Computed values

Task: estimate the HSE result for C on O's site next to Si on Al's site in alpha-Al2O3 (R-3c) (charge +1, spin 1, about C1 symmetry, nucleus: Al with 5 O at 1.84 to 1.98 Å and 1 C at 2.00 Å, 2.0 Å from the atom with the most spin) (remark: the isotropic part lacks core polarization).
Answer: smallest-magnitude principal value of the ²⁷Al hyperfine tensor 15.7 MHz, principal ²⁷Al hyperfine coupling of second-largest magnitude 16.2 MHz and largest-magnitude principal component of A(²⁷Al) 31.3 MHz

Task: estimate the HSE result for a Co_Y center in cubic Y₂O₃ (charge +2, spin 3, on the Y site with 6 O at a mean 2.28 Å, about C1 symmetry, nucleus: Y with 6 O at 2.20 to 2.45 Å, 3.81 Å from the atom with the most spin) (remark: a lower, rearranged state exists).
Answer: Voronoi spin population of the atom -0.008 electrons, s-projected spin magnetization within the atom's PAW sphere -0.002 electrons, p-projected spin magnetization within the atom's PAW sphere -0.003 electrons, atomic d spin population ρ_d (PAW sphere) -0.012 electrons and f-electron spin density integrated over the atomic PAW sphere 0.001 electrons